compound & system & method & remark & charge state stable throughout the band gap of GaN [e] \\
\hline
N dangling bond (backed by three Ga) with added H near the interface of SiO2 on GaN(1-100) & 0.9 Å from interface 2 on the GaN side & DFT (r2SCAN) & one site in one model; shallow levels aren't counted; a lower structure may be missing & 0.00 \\
an N dangling bond (backed by three Ga) with O in place of the N near the interface of Al2SiO5 on GaN(0001) & 1.2 Å into the GaN from interface 2, the N face, (000-1), of GaN against Al2SiO5 & hybrid DFT (HSE06) & one site in one model; shallow levels aren't counted & 0.00 \\